First-principles data

[vdW-DF] SnTi₂SrS₆ (space group P4/mmm), under 6 GPa pressure: V/N = 21.0 Å3/atom
[PBE+D3(BJ)] GaS (space group P-6m2), on the lattice of GaSe: lowest ω_opt(Γ) (< 0 if imaginary) = 14.40 cm^-1